amorphous InGaZnO4 of low density (5.53 g/cm³), Ga atom (bonded to 4 O at 1.83 to 1.86 Å) (the higher in coupling of 2 such), defect-free, quenched sample 4
functional: HSE06 on r2SCAN geometries
remark: such values missed their lab check; a learned potential made the glass
quadrupole coupling C_Q of ⁷¹Ga: 18.7 MHz